In the lab, CrSi2 (P6222) shows a = 4.431 Å (C40 type, 298 K).
Task: estimate the DFT (PBE) result for C40 CrSi2.
Answer: lattice parameter a 4.405 angstrom and unit-cell parameter c 6.361 angstrom

Q: What does DFT (PBEsol) give for Si substituting for Sb (next to 4 Cu and 8 Ni) in Ni3Cu3Sb2 [P-4m2] (25% Si)?
A: The lattice parameter a is 3.701 angstrom, the unit-cell parameter c is 7.384 angstrom, the average distance from the impurity site to the 12 nearest atoms is 2.543 angstrom and the relative variation of the volume per atom is -4.013 %.

Task: estimate the DFT (PBEsol) result for the (100) surface of Tl2FeGeTe4 [I-42m] (12.3 Å film).
Answer: magnetization M 0.5 μB per atom

Task: estimate the r2SCAN meta-GGA result for a two-dimensional (2D) nanosheet of W2Te3S.
Answer: lattice parameter a 6.894 angstrom, unit cell dimension b 11.97 angstrom, mean distance to the closest neighbouring atom 2.564 angstrom, thickness between the outermost atoms 3.850 angstrom and average distance from W to the nearest atom 2.410 angstrom